compound, symmetry, method, remark, mixing energy relative to MgGeP₂ and MgGeAs₂ in the I4̄2d structure [meV per atom]
Mg₂Ge₂As₃P, C2, HSE, doubtful: it includes the strain energy of another functional's geometry, 2.347